compound; case; functional; remark; result
a-HfO2 with a surface OH coverage of 6.7 per nm²; "MoO2Cl2 adsorbed on a full inhibitor layer of 3-hexyne (bound by hexyne + H* → C6H11*; 2.5 per nm²), less one molecule per cell,, 1.19 nm² cell, gas at 10 Pa"; transition-state theory on r²SCAN+rVV10; "not checked against measurements; one patch of a glass that a learned potential made; with estimated vibrations"; log10 of the fractional coverage of physisorbed or chemisorbed intact molecules in equilibrium with the gas at 400 °C, not counting reactions -7.0
clean (100) surface of TiN; "reaction Mo(CO)6 → Mo(CO)5* + CO* at a full inhibitor layer of benzenethiol (bound by PhSH → C6H5S* + ½ H2; 2.8 per nm²), 1.78 nm² cell"; optB88-vdW//r²SCAN+rVV10; "not checked against measurements; from a constrained structure, not a true saddle; its electronic state is in doubt; the inhibitors move aside, over an unknown barrier"; activation energy from the adsorbed state 1.39 eV
Mo(110), with half a layer of O in threefold hollows (2×1); "reaction Ru(tmm)(CO)3 → RuC6H6O2* + CO* (Ru(tmm)(CO)3 = tricarbonyl(trimethylenemethane)ruthenium) at a full inhibitor layer of butanethiol (bound by BuSH → C4H9S* + ½ H2; 5.0 per nm²), 1.82 nm² cell"; optB88-vdW//r²SCAN+rVV10; "not checked against measurements; a structure isn't fully relaxed; from a constrained structure, not a true saddle"; "transition-state energy relative to the separated reactants 3.23 eV; activation energy from the adsorbed state 3.96 eV; transition-state destabilization by the inhibitor (positive if raised), inhibited minus uninhibited surface at their respective best sites 3.63 eV"
pristine Ru(0001); "reaction C8H10N* + H2 → PhNMe2 + H* at a full inhibitor layer of N,N-dimethylaniline (bound by PhNMe2 → C8H10N* + ½ H2; 1.9 per nm²), 1.57 nm² cell, gas at 10 Pa"; transition-state theory on optB88-vdW//r²SCAN+rVV10; "r2SCAN+rVV10 missed its lab check on layers' densities and losses; a lower path may exist; the loss may only thin the layer; the saddle may be that of another motion"; "log10 of net reaction events per site per second at 150 °C, disregarding competing reactions -7.3; log10 of net reaction events per site per second at 250 °C, disregarding competing reactions -4.0; log10 of net reaction events per site per second at 350 °C, disregarding competing reactions -1.9; log10 of net reaction events per site per second at 450 °C, disregarding competing reactions -0.6"
bare cubic TaN(100), distorted versus amorphous SiO2 with 4.1 OH per nm²; initial uptake of tetrakis(ethylmethylamido)hafnium with no inhibitor, precursor at 10 Pa; transition-state theory on r²SCAN+rVV10 (no better than guessing on published processes); "this method missed its lab check on sticking probabilities; first steps on ideal surfaces, not a film's selectivity; one patch of a glass that a learned potential made; the slab has a lower form; this approach missed its lab check on selectivity; uptake on SiO2 may be too high; uptake on TaN(100) may be too high"; "decimal log of the ratio of uptake rates on TaN(100) and on SiO2 at 150 °C 0.0; decimal log of the ratio of uptake rates on TaN(100) and on SiO2 at 250 °C 0.0; decimal log of the ratio of uptake rates on TaN(100) and on SiO2 at 350 °C 0.0"
bare Cu(111); "hydridodimethylaluminium adsorbed on a full inhibitor layer of butanethiol (bound by BuSH → C4H9S* + ½ H2; 6.1 per nm²), 1.48 nm² cell, gas at 10 Pa"; transition-state theory on optB88-vdW//r²SCAN+rVV10; "not checked against measurements; with estimated vibrations"; log10 of the fractional coverage of physisorbed or chemisorbed intact molecules in equilibrium with the gas at 250 °C, not counting reactions -8.3
(101)-oriented α-cristobalite SiO2 with surface Si–H species at an areal density of 4.9 nm⁻²; methoxo(methyl)bis(methylcyclopentadienyl)hafnium adsorbed, 1.63 nm² cell; transition-state theory on HSE06-D3(BJ)//r²SCAN+rVV10; not checked against measurements; "decadic logarithm of the molecular desorption rate constant in s⁻¹ at 150 °C 10.1; decadic logarithm of the molecular desorption rate constant in s⁻¹ at 250 °C 11.7; decadic logarithm of the molecular desorption rate constant in s⁻¹ at 350 °C 12.7"
clean (110) surface of NiAl; reaction Ru(dmbd)(CO)3 → Ru(dmbd)(CO)2* + CO* (Ru(dmbd)(CO)3 = tricarbonyl(2,3-dimethylbutadiene)ruthenium), 0.92 nm² cell, gas at 10 Pa; transition-state theory on rev-vdW-DF2//r²SCAN+rVV10; "this method missed its lab check on sticking probabilities; a higher saddle may lie on the way; the adsorbed molecule has a nearly broken bond"; "activation energy for reaction out of the adsorbed state from the Arrhenius equation at 250 °C 0.01 eV; log10 k_fwd (k_fwd in s⁻¹, adsorbed reactant) at 250 °C 12.4; base-10 logarithm of the per-site forward rate in s⁻¹ at 250 °C, assuming no reverse reaction 4.1"
pristine W(110); "reaction C6H13F3NSi* → C3H4F3* + C3H9NSi* at a full inhibitor layer of (dimethylamino)dimethyl(3,3,3-trifluoropropyl)silane (bound by SiMe2(C2H4CF3)(NMe2) → SiC6H13NF3* + CH3*; 1.3 per nm²), 1.48 nm² cell"; RPBE//r²SCAN+rVV10; "r2SCAN+rVV10 missed its lab check on layers' densities and losses; the products may lie far above their lowest places"; heat of reaction at the DFT energy level (ΔE), to adsorbed products 0.19 eV
Cu2O(100) with 5.6 bridging OH per nm² (a model of copper's native oxide), carrying the product of O-H* + Mo(NtBu)2(NMe2)2 → O-Mo(NtBu)2(NMe2)* + HNMe2; reaction Mo(NtBu)2(NMe2)* + H2 → MoH(NtBu)(NHtBu)(NMe2)*, 1.43 nm² cell; optB88-vdW//r²SCAN+rVV10; "not checked against measurements; a higher saddle may lie on the way"; "activation energy from the adsorbed state 0.92 eV; transition-state energy relative to the separated reactants 0.80 eV"
amorphous Al2O3 with 7.2 OH per nm²; "reaction O-[C5H10F3Si]* + MoCl5 → O-MoCl4* + [C5H10F3Si]Cl at a full inhibitor layer of (dimethylamino)dimethyl(3,3,3-trifluoropropyl)silane (bound by SiMe2(C2H4CF3)(NMe2) + H* → SiC5H10F3* + C2H7N; 1.8 per nm²), 1.11 nm² cell"; optB88-vdW//r²SCAN+rVV10; "not checked against measurements; one patch of a glass that a learned potential made; other bonds change too; the slab has a lower form"; "final-state energy with products adsorbed, relative to reactants at infinite separation -1.05 eV; E(separated products) − E(separated reactants) -0.88 eV"
Si(100)-2×1 fully covered by H–Si–Si–NH2 dimers with the same orientation along the row; "MoO2Cl2 adsorbed on a full inhibitor layer of butanethiol (bound by BuSH + NH2* → C4H9S* + NH3; 3.4 per nm²), less one molecule per cell,, 1.18 nm² cell, gas at 10 Pa"; transition-state theory on HSE06-D3(BJ)//r²SCAN+rVV10; "not checked against measurements; with estimated vibrations"; log10 of the fractional coverage of physisorbed or chemisorbed intact molecules in equilibrium with the gas at 400 °C, not counting reactions -2.4
Si0.5Ge0.5(100) with Si–Ge dimers each carrying OH on the Si and H on the Ge, the OH alternating sides along the row; reaction Ge-H* + RuO4 → Ge-(RuO4·H)*, 1.22 nm² cell, gas at 10 Pa; transition-state theory on r²SCAN+rVV10; "this method missed its lab check on sticking probabilities; a lower, reacted state exists; its electronic state is in doubt; one random arrangement of the alloy"; "log10 of the reverse rate constant in s⁻¹ at 250 °C -10.4; log10 of the reaction probability per surface collision at 250 °C 0.0"
clean tungsten-terminated WC(0001); "reaction Hf(NEtMe)4 → C12H31HfN4* + H* (by C-H scission; Hf(NEtMe)4 = tetrakis(ethylmethylamido)hafnium), 0.88 nm² cell"; optB88-vdW//r²SCAN+rVV10; not checked against measurements; E(adsorbed products) − E(separated reactants), with the surface annealed -4.20 eV
clean (100) surface of TiC; "reaction Ru(EtCp)2 → C14H17Ru* + H* (by C-H scission; Ru(EtCp)2 = bis(ethylcyclopentadienyl)ruthenium), 1.21 nm² cell"; r²SCAN+rVV10; crowded by its periodic images; "net Bader charge of the reacting Ti atom at the TS 1.82 e; net Bader charge of the reacting C atom at the TS -0.44 e; net Bader charge of the reacting H atom at the TS 0.20 e"
amorphous WO3 with 4.1 OH per nm² (a model of tungsten's native oxide), carrying the product of Mo(PhEt)2 → Mo(PhEt)* + PhEt; H2 adsorbed, 1.46 nm² cell, gas at 10 Pa; transition-state theory on rev-vdW-DF2//r²SCAN+rVV10; "not checked against measurements; one patch of a glass that a learned potential made; the precursor's own reaction is doubtful"; log10 of the fractional coverage of physisorbed or chemisorbed intact molecules in equilibrium with the gas at 250 °C, not counting reactions -7.8
bare CoSi2(111), ending in a Si-Co-Si trilayer; "reaction Hf(NMe2)4 → Hf(NMe2)3* + NMe2* (Hf(NMe2)4 = tetrakis(dimethylamido)hafnium) at a full inhibitor layer of butanethiol (bound by BuSH → C4H9S* + H*; 3.6 per nm²), less one molecule per cell,, 1.10 nm² cell"; r²SCAN+rVV10; "not checked against measurements; an unconfirmed saddle"; "transition-state energy relative to the separated reactants 0.24 eV; activation energy from the adsorbed state 1.32 eV; transition-state destabilization by the inhibitor (positive if raised), inhibited minus uninhibited surface at their respective best sites 3.56 eV"
a-Ta2O5 (4.7 OH/nm²) bearing O-MoOCl3* from O-H* + MoOCl4 → O-MoOCl3* + HCl; reaction MoOCl3* + H2 → MoHCl3(OH)*, 1.27 nm² cell, gas at 10 Pa; transition-state theory on optB88-vdW//r²SCAN+rVV10; "not checked against measurements; one patch of a glass that a learned potential made; the precursor's own reaction is doubtful; the product can fall back, so it assumes a further step that takes 1 s; the slab has a lower form; with estimated vibrations"; "log10 of net reaction events per site per second at 150 °C, disregarding competing reactions -21.1; log10 of net reaction events per site per second at 250 °C, disregarding competing reactions -19.2; log10 of net reaction events per site per second at 350 °C, disregarding competing reactions -18.0; log10 of net reaction events per site per second at 450 °C, disregarding competing reactions -17.1"